DFT results

We ran r²SCAN on Al8Hf3N12 (P31m) and found that its formation energy is -1.57 eV per atom.
We ran r²SCAN on CaAlN (P4/nmm) and found that its formation energy is -0.94 eV per atom.
When Nb7HTe2 (Imm2) is calculated with r²SCAN+rVV10, the formation energy is -0.23 eV per atom.
In the lab, AlB2 (hexagonal, P6/mmm) shows a formation enthalpy of -67 kJ/mol, or -0.231 eV/atom. When AlB2 (I41/amd) is calculated with r²SCAN, the formation energy is 0.10 eV per atom.
In the lab, Sc2O3 (cubic, Ia-3) shows a formation enthalpy of -1909 kJ/mol. When Sc2O3 (R-3c) is calculated with HSE, the formation energy is -3.70 eV per atom.
When CaAg2Si2 (I4/mmm) is calculated with r²SCAN, the formation energy is -0.30 eV per atom.
When Mg7B10O2 (R-3m) is calculated with r²SCAN, the formation energy is -0.75 eV per atom.
When LiNbRhTl (F-43m) is calculated with r²SCAN, the formation energy is -0.22 eV per atom.